First-principles data

formula, system, theory, remark, thermochemical threshold energy at 0 K [eV]
gas-phase dipolar dissociation e⁻ + [LiI]2 → LiI⁺ + LiI⁻ + e⁻, -, ωB97M-V//ωB97X-D3(BJ), not checked against measurements, 9.46
dissociation of an isolated CrI3 molecule into CrI2 and I⁻ upon capture of a free electron, -, PBE0-D3(BJ)//ωB97X-D3(BJ), not checked against measurements, -1.35
gas-phase dissociative ionization e⁻ + GeF4(OMe2) → GeF4 + Me2O⁺ + 2 e⁻, -, PBE0-D3(BJ)//ωB97X-D3(BJ), not checked against measurements, 9.99
gas-phase dissociative electron attachment e⁻ + BH2Et → BH2 + C2H5⁻, -, PBE0-D3(BJ)//ωB97X-D3(BJ), not checked against measurements, 4.62
gas-phase dissociative electron attachment e⁻ + MoCpF → MoCp + F⁻, -, r2SCAN-D4//ωB97X-D3(BJ), not checked against measurements, 3.19
gas-phase dissociative electron attachment e⁻ + ZnEt(NHtBu) → Zn(NHtBu) + C2H5⁻, -, B2GP-PLYP-D3(BJ)//ωB97X-D3(BJ), not checked against measurements, 3.27
gas-phase electron-impact dissociative ionization SiH3Cl + e⁻ → Cl⁺ + SiH3 + 2e⁻, -, PBE0-D3(BJ)//ωB97X-D3(BJ), not checked against measurements, 17.51
gas-phase dissociative electron attachment e⁻ + InCl2(dmp) → InCl(dmp) + Cl⁻, dmp: 3-dimethylaminopropyl, r2SCAN-D4//ωB97X-D3(BJ), not checked against measurements, 0.57
electron-impact cracking of GeCl(NH2)2 gas to GeCl(NH2)⁺ + NH2 + 2e⁻, -, CCSD(T)//ωB97X-D3(BJ), not checked against measurements, 10.97
gas-phase electron-impact dissociative ionization e + WCl5(C2H4) → WCl4(C2H4)⁺ + Cl + 2e, -, B2GP-PLYP-D3(BJ)//ωB97X-D3(BJ), not checked against measurements, 10.51
dissociation of an isolated WClBr3 molecule into WClBr2 and Br⁻ upon capture of a free electron, -, ωB97M-V//ωB97X-D3(BJ), not checked against measurements, -0.10
the gas-phase ion-pair formation e⁻ + Ti(NH2)2(NMe2) → Ti(NH2)(NMe2)⁺ + NH2⁻ + e⁻, -, B2GP-PLYP-D3(BJ)//ωB97X-D3(BJ), not checked against measurements, 9.43